## ZrSnS₂Se₂ (space group P3m1), +2% strain along [11̄00], no Poisson relaxation
LDA results
remark: doubtful: the gap is so narrow that the bands may be inverted
conduction-band effective mass: 0.40 m_e

## GeSi3C4 (space group P3m1), -0.75% uniaxial strain along [0001]
WC results
conduction-band effective mass: 0.35 m_e

## CsKAgLaCl₆ (space group F4̄3m)
r2SCAN results
remark: doubtful
conduction-band effective mass: 1.04 m_e

## NaGaSe₂ (space group I4/mcm)
BLYP results
conduction-band effective mass: 0.33 m_e

## MgAgAs-type TiPtGe
PBE+SOC results
conduction-band effective mass: 0.53 m_e

## InAlS₃ (space group R32)
PBE results
conduction-band effective mass: 0.13 m_e

## WN2 (space group Fd-3m), +1.5% uniaxial strain along [001]
PBE results
conduction-band effective mass: 0.15 m_e

## γ-TaNO, biaxial ε∥ = -1.6%, (001) plane
PBEsol results
conduction-band effective mass: 0.75 m_e

## Li₂ZnTiH₈ (space group P1̄)
PBE results
remark: doubtful
conduction-band effective mass: 1.53 m_e

## InNbCS (space group R3m)
r2SCAN results
conduction-band effective mass: 0.91 m_e

## BeZnS2 (space group R-3m)
PBE results
remark: doubtful: the gap is so narrow that the bands may be inverted
conduction-band effective mass: 0.34 m_e

## Sr₃HfSn₂O₉ (space group P4/mmm)
PBE results
conduction-band effective mass: 0.26 m_e